Q: What does r2SCAN meta-GGA give for ScCo₂Ge₂ (I4/mmm)?
A: The avg. Bader vol. (Sc) is 11.5 Å^3, the avg. Bader vol. (Co) is 13.2 Å^3 and the avg. Bader vol. (Ge) is 17.5 Å^3.

Task: estimate the r2SCAN meta-GGA result for Sr2Ag3Ga (Pmm2).
Answer: partial DOS of Sr 4d states at EF per eV and Sr atom 0.71, partial DOS of Ag 4d states at EF per eV and Ag atom 0.048, partial DOS of Ga 4s states at EF per eV and Ga atom 0.048 and partial DOS of Ga 4p states at EF per eV and Ga atom 1.47